{"formula": "discandium trisulfide", "sg": "Fddd, orthorhombic", "case": "Se(S) (site 2 of 2), substitution level 1/24", "xc": "TM", "remark": "doubtful: it includes the strain energy of another functional's geometry", "substitution energy [eV]": 0.5}
{"formula": "CaNb23Au8", "sg": "I-4m2, tetragonal", "xc": "r²SCAN+SOC", "density of states within about 0.4 eV of the Fermi level [states/eV per atom]": 1.040}
{"formula": "AgCdInS3(010) surface", "sg": "Cm, monoclinic", "case": "8.1 Å thick film", "xc": "HISS", "remark": "doubtful: it includes the strain energy of another functional's geometry", "surface energy [J/m²]": 0.4}
{"formula": "LaScGa2", "sg": "Fm-3m, cubic", "case": "Sc(La)×, supercell of 32 atoms", "xc": "rev-vdW-DF2", "density of states within about 0.4 eV of the Fermi level [states/eV per atom]": 0.640}
{"formula": "SrTaIr", "sg": "P4/nmm, tetragonal", "case": "Sr(Ta)×, supercell of 24 atoms", "xc": "GGA-PBEsol", "density of states within about 0.4 eV of the Fermi level [states/eV per atom]": 0.807}
{"formula": "Hf8C2N3", "sg": "C2/m, monoclinic", "case": "v(Hf)× (next to 2 C and 2 N), 26-site supercell, all Δμ = 0 relative to the elemental phases", "xc": "HSE", "remark": "doubtful: it includes the strain energy of another functional's geometry", "defect formation energy [eV]": 5.0}
{"formula": "Y6BiSe5", "sg": "C2/m, monoclinic", "case": "v(Se)× (site 1 of 3), supercell of 36 atoms", "xc": "r²SCAN", "mean outward shift of the defect site's first shell of neighbours [Å]": -0.051, "largest shift of a host atom [Å]": 0.090}
{"formula": "Mo3MnGa2C2", "sg": "P3m1, trigonal", "xc": "r²SCAN", "lattice constant a [Å]": 3.024, "lattice constant c [Å]": 12.93, "density [g/cm³]": 8.211, "mean distance to the nearest neighbour [Å]": 2.235, "shortest distance between two atoms [Å]": 2.015}
{"formula": "VH4O2Cl2", "sg": "C2/m", "case": "neutral Cl interstitial, 45-atom cell", "xc": "HSE", "remark": "not the ground state", "calculated widest gap near the Fermi level [eV]": 2.845, "net spin moment of the cell [μB]": 14, "largest spin moment on one atom [μB]": 2.337}
{"formula": "RaN2(010) surface", "sg": "C2/c, monoclinic", "case": "4.5 Å thick film", "xc": "GGA-PBEsol", "work function [eV]": 1.5}
{"formula": "Ca2PtAs2", "case": "(001)-oriented film, approximately 10 Å thick, indexed in the ordered unit cell, with Sb on the outermost As sites", "xc": "HSE", "density of states within about 0.2 eV of the Fermi level [states/eV per atom]": 0.329}
{"formula": "AgZn2Ga(11-20) surface", "sg": "R3m, rhombohedral", "case": "5.8 Å thick film", "xc": "HSE", "density of states within about 0.2 eV of the Fermi level [states/eV per atom]": 0.221}